crystal, space group, theory, result
YScIn2N4, C2/m, PET-OMat-S+D3(BJ) (machine-learned potential), polycrystalline shear modulus in the Voigt-Reuss-Hill approximation 92.00 GPa; isotropic Young's modulus in the Voigt–Reuss–Hill (VRH) scheme 233.9 GPa; Poisson's ratio from the Hill-averaged bulk and shear moduli 0.271; longitudinal wave velocity of the polycrystalline aggregate 6.548 km s⁻¹; transverse wave speed c_T in a polycrystalline solid 3.670 km s⁻¹; Debye temperature (elastic) 520.5 K
SnSi₄C₅, P3m1, PET-MAD-S 1.6 (machine-learned potential), polycrystalline shear modulus in the Voigt-Reuss-Hill approximation 148.8 GPa; isotropic Young's modulus in the Voigt–Reuss–Hill (VRH) scheme 356.0 GPa; C11 416.5 GPa; C12 102.4 GPa; C13 59.37 GPa; C33 484.1 GPa